DFT results

PBEsol on r2SCAN+rVV10 geometries gives an isolated slab with 6 metal-atom layers built from bulk ferroelectric Pca21 HfO2 in the (001) orientation (polar axis c, 1×2 cell, with 2 × (OH⁻ added on the positive face and H⁺ added on the negative face), doped with 1 Y for Hf and 1 interstitial H per 52 Å² cell, dopants in the outermost cation layer at the polarization's negative face) (remark: the same calculation in r2SCAN+rVV10 missed its lab check; includes a lasting rearrangement of the host with the dopants in the middle) an Y segregation energy relative to the slab centre (negative if favourable) of -1.578 eV per Y.